Mg₂Rh₃In (Cmmm, no. 65), neutral In vacancy (V(In)), supercell size: 54 atoms by r2SCAN meta-GGA => electronic density of states near the Fermi level (within about 0.4 eV) 0.556 states/eV per atom
Ca₂AgZn₃Sn₄ (C222, no. 21) by optPBE-vdW => electronic density of states near the Fermi level (within about 0.4 eV) 0.250 states/eV per atom
SrPtGa (P-6m2, no. 187) by DFT (PBEsol) => electronic density of states near the Fermi level (within about 0.4 eV) 0.615 states/eV per atom
C11b Cr₂Al (I4/mmm, no. 139), Zr incorporated on the Cr sublattice (Zr(Cr)), 1-in-18 replacement by HSE06 hybrid DFT => electronic density of states near the Fermi level (within about 0.4 eV) 0.486 states/eV per atom